Calculated properties

Formula & Case & Theory & Remark & Length of the O–Hf bond [Å] & Length of the O-Sn bond to the adsorbed species [Å] & d(H···A) of the H-bond accepted from O [Å] \\
\hline
monoclinic HfO$_2$(-111) hydroxylated to 2.3 bridged and 2.3 terminal OH groups/nm² & surface O atom (bonded to Hf, and to Sn of the adsorbate; accepting an H bond from O; level with the adsorbate-free surface's top heavy atom) beside the adsorbed product of the step O-Sn(NMe2)3* + H2O → O-Sn(NMe2)2(OH)* + HNMe2 (earlier: Sn(NMe2)4 binds at O-H and loses NMe2 as HNMe2), surface concentration Γ = 0.76 nm⁻² & r2SCAN+rVV10 & the product may have lower forms & 2.04 & 1.96 & 1.79 \\